{"formula": "amorphous indium gallium zinc oxide with an atomic ratio of In:Ga:Zn = 5:1:3", "case": "O atom (bonded to 2 In and 1 Ga; 3.44 Å from the defect) at an O vacancy (charge +2; the missing O was bonded to 3 In and 1 Zn; nearest metals Zn at 2.2 Å, In at 2.4 Å, In at 2.5 Å, In at 2.6 Å and In at 3.0 Å)", "xc": "HSE06 on r2SCAN geometries", "remark": "such values missed their lab check; a learned potential made the glass", "¹⁷O quadrupole coupling C_Q (eQV_zz/h) [MHz]": 5.80}
{"formula": "amorphous indium gallium zinc oxide with an atomic ratio of In:Ga:Zn = 1:3:2", "case": "O atom (bonded to 2 Ga and 1 Zn; 3.60 Å from the defect) at an O vacancy (charge +2; the missing O was bonded to 2 Ga; nearest metals Ga at 1.6 Å, Ga at 2.7 Å, Zn at 2.8 Å, Ga at 3.1 Å and In at 3.5 Å)", "xc": "LAK on r2SCAN geometries", "remark": "such values missed their lab check; a learned potential made the glass; includes a lasting rearrangement of the glass", "¹⁷O quadrupole coupling C_Q (eQV_zz/h) [MHz]": 4.23}
{"formula": "non-crystalline In-Ga oxide of metal composition In:Ga = 3:1", "case": "O atom (bonded to 2 In and 1 Ga at 1.85 to 2.16 Å), defect-free, quenched sample 6", "xc": "r2SCAN", "remark": "such values missed their lab check; a learned potential made the glass", "¹⁷O quadrupole coupling C_Q (eQV_zz/h) [MHz]": 5.06, "electric field gradient asymmetry parameter": 0.18}
{"formula": "non-crystalline Ga-Zn oxide of metal composition Ga:Zn = 1:2", "case": "O atom (bonded to 4 Zn; 2.85 Å from the defect) at an O vacancy holding one H (charge -1; as H on metal; the missing O was bonded to 1 Ga and 3 Zn; nearest metals Zn at 1.3 Å, Ga at 1.7 Å, Zn at 2.0 Å, Zn at 2.1 Å and Zn at 3.2 Å)", "xc": "HSE06 on r2SCAN geometries", "remark": "such values missed their lab check; a learned potential made the glass; it may ionize in a larger cell; metals trap two of the electrons, and in HSE06 such forms are almost never as stable as charge +1", "¹⁷O quadrupole coupling C_Q (eQV_zz/h) [MHz]": 5.98}
{"formula": "amorphous indium gallium zinc oxide with an atomic ratio of In:Ga:Zn = 2:3:1", "case": "O atom (bonded to 3 In and 1 Zn; 2.96 Å from the defect) at interstitial H (charge +1; as a hydroxyl; nearest metals Ga at 2.4 Å, Ga at 2.6 Å, In at 2.7 Å, Ga at 2.8 Å and Ga at 3.0 Å)", "xc": "HSE06 on r2SCAN geometries", "remark": "such values missed their lab check; a learned potential made the glass; the sign means little, as η is near 1", "¹⁷O quadrupole coupling C_Q (eQV_zz/h) [MHz]": 2.53}
{"formula": "amorphous indium gallium zinc oxide with an atomic ratio of In:Ga:Zn = 3:2:1", "case": "O atom (bonded to 2 In, 1 Ga and 1 Zn; 2.76 Å from the defect) at an O vacancy (charge +2; the missing O was bonded to 1 In, 1 Ga and 1 Zn; nearest metals Ga at 2.2 Å, In at 2.5 Å, Zn at 2.6 Å, In at 3.1 Å and Ga at 3.5 Å)", "xc": "r2SCAN", "remark": "such values missed their lab check; a learned potential made the glass", "¹⁷O quadrupole coupling C_Q (eQV_zz/h) [MHz]": 1.89, "electric field gradient asymmetry parameter": 0.08}
{"formula": "non-crystalline In-Ga oxide of metal composition In:Ga = 2:1", "case": "O atom (bonded to 4 In at 2.13 to 2.27 Å), defect-free, quenched sample 7", "xc": "HSE06 on r2SCAN geometries", "remark": "such values missed their lab check; a learned potential made the glass", "¹⁷O quadrupole coupling C_Q (eQV_zz/h) [MHz]": -1.62}
{"formula": "non-crystalline In-Zn oxide of metal composition In:Zn = 1:2", "case": "O atom (bonded to 1 In and 2 Zn; 3.72 Å from the defect) at an O vacancy holding one H (charge +1; as H on metal; the missing O was bonded to 2 In and 2 Zn; nearest metals Zn at 1.9 Å, In at 2.1 Å, In at 2.2 Å, Zn at 2.7 Å and Zn at 3.4 Å)", "xc": "HSE06 on r2SCAN geometries", "remark": "such values missed their lab check; a learned potential made the glass; includes a lasting rearrangement of the glass", "¹⁷O quadrupole coupling C_Q (eQV_zz/h) [MHz]": 4.63}
{"formula": "non-crystalline In-Zn oxide of metal composition In:Zn = 1:3", "case": "O atom (bonded to 1 In and 3 Zn; 3.57 Å from the defect) at interstitial H (charge +1; as a hydroxyl; nearest metals Zn at 2.4 Å, Zn at 2.4 Å, Zn at 2.5 Å, Zn at 2.5 Å and In at 3.0 Å)", "xc": "HSE06 on r2SCAN geometries", "remark": "such values missed their lab check; a learned potential made the glass; includes a lasting rearrangement of the glass", "¹⁷O quadrupole coupling C_Q (eQV_zz/h) [MHz]": -3.66}
{"formula": "a-Ga2O3", "case": "O atom (bonded to 4 Ga; 3.76 Å from the defect) at interstitial H (charge +1; as a hydroxyl; nearest metals Ga at 2.4 Å, Ga at 2.4 Å, Ga at 2.6 Å, Ga at 2.7 Å and Ga at 3.4 Å)", "xc": "r2SCAN", "remark": "such values missed their lab check; a learned potential made the glass; the sign means little, as η is near 1", "¹⁷O quadrupole coupling C_Q (eQV_zz/h) [MHz]": -2.58, "electric field gradient asymmetry parameter": 0.98}
{"formula": "non-crystalline In-Zn oxide of metal composition In:Zn = 2:1", "case": "O atom (bonded to 3 In and 1 Zn; 3.95 Å from the defect) at interstitial H (charge -1; as H on metal; nearest metals Zn at 1.8 Å, In at 1.9 Å, Zn at 2.3 Å, Zn at 2.9 Å and In at 3.5 Å)", "xc": "r2SCAN", "remark": "such values missed their lab check; a learned potential made the glass; usually not the lowest form at this charge", "¹⁷O quadrupole coupling C_Q (eQV_zz/h) [MHz]": -2.46, "electric field gradient asymmetry parameter": 0.79}
{"formula": "underdense amorphous InGaZnO4 of density 4.75 g/cm³", "case": "O atom (bonded to 1 Ga and 2 Zn; 3.34 Å from the defect) at interstitial H (charge -1; as a hydroxyl; nearest metals In at 2.5 Å, Zn at 2.7 Å, Zn at 2.7 Å, In at 3.6 Å and Ga at 3.6 Å)", "xc": "LAK on r2SCAN geometries", "remark": "such values missed their lab check; a learned potential made the glass; metals trap two of the electrons, and in HSE06 such forms are almost never as stable as charge +1", "¹⁷O quadrupole coupling C_Q (eQV_zz/h) [MHz]": -3.82}
{"formula": "non-crystalline Ga-Zn oxide of metal composition Ga:Zn = 1:1", "case": "O atom (bonded to 2 Ga and 2 Zn; to 2 Ga and 1 Zn without the defect; 2.49 Å from the defect) at an O vacancy holding one H (charge -1; as H on metal; the missing O was bonded to 2 Ga and 1 Zn; nearest metals Zn at 1.7 Å, Ga at 1.9 Å, Zn at 2.5 Å, Zn at 3.0 Å and Ga at 3.1 Å)", "xc": "r2SCAN", "remark": "such values missed their lab check; a learned potential made the glass; metals trap two of the electrons; includes a lasting rearrangement of the glass", "¹⁷O quadrupole coupling C_Q (eQV_zz/h) [MHz]": 1.77, "electric field gradient asymmetry parameter": 0.41}
{"formula": "amorphous indium gallium zinc oxide with an atomic ratio of In:Ga:Zn = 1:4:1", "case": "O atom (bonded to 3 Ga; 3.73 Å from the defect) at an O vacancy holding one H (charge -1; as H on metal; the missing O was bonded to 1 In, 1 Ga and 1 Zn; nearest metals Zn at 2.2 Å, Ga at 2.2 Å, In at 2.5 Å, Ga at 2.8 Å and Zn at 3.1 Å)", "xc": "r2SCAN", "remark": "such values missed their lab check; a learned potential made the glass; it may ionize in a larger cell; metals trap two of the electrons, and in HSE06 such forms are almost never as stable as charge +1", "¹⁷O quadrupole coupling C_Q (eQV_zz/h) [MHz]": 4.27, "electric field gradient asymmetry parameter": 0.63}
{"formula": "amorphous indium gallium zinc oxide with an atomic ratio of In:Ga:Zn = 4:1:1", "case": "O atom (bonded to 4 In; to 3 In without the defect; 3.93 Å from the defect) at an O vacancy (charge +2; the missing O was bonded to 3 In; nearest metals In at 2.3 Å, In at 2.4 Å, In at 2.8 Å, In at 3.6 Å and In at 3.6 Å)", "xc": "r2SCAN", "remark": "such values missed their lab check; a learned potential made the glass; includes a lasting rearrangement of the glass", "¹⁷O quadrupole coupling C_Q (eQV_zz/h) [MHz]": -1.33, "electric field gradient asymmetry parameter": 0.70}
{"formula": "amorphous indium gallium zinc oxide with an atomic ratio of In:Ga:Zn = 1:3:6", "case": "O atom (bonded to 1 In and 2 Ga; 3.49 Å from the defect) at an O vacancy with one H 2.4 Å away (charge -1; as H on metal; the missing O was bonded to 2 In, 1 Ga and 1 Zn; the metals nearest to the vacant site are In at 1.7 Å, Ga at 1.9 Å, Zn at 2.3 Å, In at 2.6 Å and Zn at 3.4 Å)", "xc": "LAK on r2SCAN geometries", "remark": "such values missed their lab check; a learned potential made the glass; it may ionize in a larger cell; metals trap two of the electrons, and in HSE06 such forms are almost never as stable as charge +1", "¹⁷O quadrupole coupling C_Q (eQV_zz/h) [MHz]": 4.13}
{"formula": "amorphous In-Ga-Zn oxide (In:Ga:Zn = 3:1:2)", "case": "O atom (bonded to 3 In and 1 Zn; 3.70 Å from the defect) at interstitial H (charge -1; as a hydroxyl; nearest metals Ga at 2.6 Å, In at 2.7 Å, In at 2.7 Å, Zn at 2.8 Å and Zn at 2.8 Å)", "xc": "LAK on r2SCAN geometries", "remark": "such values missed their lab check; a learned potential made the glass; metals trap two of the electrons, and in HSE06 such forms are almost never as stable as charge +1; includes a lasting rearrangement of the glass", "¹⁷O quadrupole coupling C_Q (eQV_zz/h) [MHz]": 2.56}
{"formula": "non-crystalline Ga-Zn oxide of metal composition Ga:Zn = 2:1", "case": "O atom (bonded to 3 Ga; 3.96 Å from the defect) at an O vacancy (charge +2; the missing O was bonded to 2 Ga and 2 Zn; nearest metals Ga at 2.1 Å, Zn at 2.2 Å, Ga at 2.4 Å, Ga at 3.5 Å and Zn at 3.5 Å)", "xc": "LAK on r2SCAN geometries", "remark": "such values missed their lab check; a learned potential made the glass; includes a lasting rearrangement of the glass", "¹⁷O quadrupole coupling C_Q (eQV_zz/h) [MHz]": 4.92}
{"formula": "non-crystalline In-Zn oxide of metal composition In:Zn = 5:1", "case": "O atom (bonded to 3 In and 1 Zn at 1.95 to 2.47 Å), defect-free, quenched sample 5", "xc": "HSE06 on r2SCAN geometries", "remark": "such values missed their lab check; a learned potential made the glass; the sign means little, as η is near 1", "¹⁷O quadrupole coupling C_Q (eQV_zz/h) [MHz]": 2.17}
{"formula": "non-crystalline Ga-Zn oxide of metal composition Ga:Zn = 5:1", "case": "O atom (neighbours Ga at 1.87 Å (which has 4 O), Ga at 1.90 Å (5 O), Ga at 1.92 Å (4 O); 2.57 Å from the defect) at interstitial H (charge -1; as H on metal; nearest metals Ga at 1.7 Å, Zn at 1.7 Å, Ga at 3.0 Å, Ga at 3.1 Å and Ga at 3.2 Å)", "xc": "r2SCAN", "remark": "such values missed their lab check; a learned potential made the glass; usually not the lowest form at this charge; includes a lasting rearrangement of the glass", "¹⁷O quadrupole coupling C_Q (eQV_zz/h) [MHz]": 3.99, "electric field gradient asymmetry parameter": 0.56}
{"formula": "non-crystalline In-Ga oxide of metal composition In:Ga = 1:5", "case": "O atom (bonded to 1 In and 2 Ga at 1.85 to 2.14 Å), defect-free, quenched sample 3", "xc": "r2SCAN", "remark": "such values missed their lab check; a learned potential made the glass", "¹⁷O quadrupole coupling C_Q (eQV_zz/h) [MHz]": 5.50, "electric field gradient asymmetry parameter": 0.30}
{"formula": "amorphous indium gallium zinc oxide with an atomic ratio of In:Ga:Zn = 5:1:6", "case": "O atom (bonded to 1 In and 3 Zn at 1.92 to 2.18 Å), defect-free, quenched sample 6", "xc": "HSE06 on r2SCAN geometries", "remark": "such values missed their lab check; a learned potential made the glass", "¹⁷O quadrupole coupling C_Q (eQV_zz/h) [MHz]": -1.78}
{"formula": "amorphous In-Ga-Zn oxide (In:Ga:Zn = 2:1:2)", "case": "O atom (bonded to 2 In and 2 Zn at 2.06 to 2.20 Å), defect-free, quenched sample 5", "xc": "HSE06 on r2SCAN geometries", "remark": "such values missed their lab check; a learned potential made the glass", "¹⁷O quadrupole coupling C_Q (eQV_zz/h) [MHz]": 3.29}
{"formula": "amorphous In-Ga-Zn oxide (In:Ga:Zn = 3:1:1)", "case": "O atom (bonded to 3 In and 1 Zn; 3.58 Å from the defect) at an O vacancy (charge 0; the missing O was bonded to 2 In and 2 Zn; nearest metals Zn at 1.6 Å, Zn at 1.8 Å, In at 1.8 Å, In at 2.5 Å and Zn at 3.7 Å)", "xc": "LAK on r2SCAN geometries", "remark": "such values missed their lab check; a learned potential made the glass", "¹⁷O quadrupole coupling C_Q (eQV_zz/h) [MHz]": -1.62}
{"formula": "amorphous In-Ga-Zn oxide (In:Ga:Zn = 1:1:4)", "case": "O atom (bonded to 4 Zn; 2.66 Å from the defect) at interstitial H (charge -1; as H on metal; nearest metals In at 1.8 Å, In at 2.1 Å, Zn at 2.2 Å, Zn at 2.4 Å and Zn at 3.2 Å)", "xc": "LAK on r2SCAN geometries", "remark": "such values missed their lab check; a learned potential made the glass; usually not the lowest form at this charge", "¹⁷O quadrupole coupling C_Q (eQV_zz/h) [MHz]": 1.53}
{"formula": "a-In2O3", "case": "O atom (bonded to 4 In at 2.13 to 2.32 Å), defect-free, quenched sample 5", "xc": "HSE06 on r2SCAN geometries", "remark": "such values missed their lab check; a learned potential made the glass", "¹⁷O quadrupole coupling C_Q (eQV_zz/h) [MHz]": -2.61}
{"formula": "non-crystalline In-Ga oxide of metal composition In:Ga = 1:2", "case": "O atom (bonded to 3 In and 1 Ga; 3.09 Å from the defect) at an O vacancy (charge 0; the missing O was bonded to 1 In and 2 Ga; nearest metals Ga at 1.7 Å, In at 1.8 Å, Ga at 2.4 Å, Ga at 3.4 Å and Ga at 3.4 Å)", "xc": "HSE06 on r2SCAN geometries", "remark": "such values missed their lab check; a learned potential made the glass; it may ionize in a larger cell", "¹⁷O quadrupole coupling C_Q (eQV_zz/h) [MHz]": -3.07}
{"formula": "amorphous indium gallium zinc oxide with an atomic ratio of In:Ga:Zn = 1:2:1", "case": "O atom (bonded to 1 In and 3 Ga; 3.15 Å from the defect) at interstitial H (charge +1; as a hydroxyl; nearest metals Ga at 2.3 Å, In at 2.6 Å, Ga at 2.8 Å, Ga at 2.8 Å and Ga at 2.9 Å)", "xc": "LAK on r2SCAN geometries", "remark": "such values missed their lab check; a learned potential made the glass", "¹⁷O quadrupole coupling C_Q (eQV_zz/h) [MHz]": 2.27}
{"formula": "non-crystalline In-Zn oxide of metal composition In:Zn = 1:1", "case": "O atom (bonded to 2 In and 2 Zn; 3.61 Å from the defect) at an O vacancy with one H 2.0 Å away (charge -1; as H on metal; the missing O was bonded to 1 In and 3 Zn; the metals nearest to the vacant site are In at 1.6 Å, Zn at 1.9 Å, Zn at 2.1 Å, Zn at 2.6 Å and Zn at 3.3 Å)", "xc": "HSE06 on r2SCAN geometries", "remark": "such values missed their lab check; a learned potential made the glass; it may ionize in a larger cell; metals trap two of the electrons, and in HSE06 such forms are almost never as stable as charge +1", "¹⁷O quadrupole coupling C_Q (eQV_zz/h) [MHz]": 3.83}
{"formula": "non-crystalline In-Zn oxide of metal composition In:Zn = 1:5", "case": "O atom (bonded to 1 In and 3 Zn; 3.56 Å from the defect) at an O vacancy (charge +2; the missing O was bonded to 3 In and 1 Zn; nearest metals In at 2.3 Å, In at 2.4 Å, In at 2.7 Å, Zn at 2.8 Å and Zn at 3.2 Å)", "xc": "LAK on r2SCAN geometries", "remark": "such values missed their lab check; a learned potential made the glass; the sign means little, as η is near 1", "¹⁷O quadrupole coupling C_Q (eQV_zz/h) [MHz]": -2.33}